{"formula": "Al3NbO7", "sg": "Pnma", "xc": "PBEsol", "density [g/cc]": 3.436, "mean NN distance [angstrom]": 1.759, "cell length a [angstrom]": 7.378, "b [angstrom]": 9.768, "c-axis lattice parameter [angstrom]": 7.667, "mean distance between the Al site and its first-shell neighbors [angstrom]": 2.262}
{"formula": "C6H6In2F2S4", "sg": "P-1", "case": "under 1 GPa", "xc": "r²SCAN+D3(BJ)-ATM+SOC", "V/N [Å³ per atom]": 14.0}